Computed values

Task: estimate the HSE06@PBE result for LaK₃Cl₆ (Fm-3m).
Answer: calculated VBM–CBM gap 5.77 eV

Task: estimate the GGA-PBE result for Na₂FI (R-3m).
Answer: calculated VBM–CBM gap 1.83 eV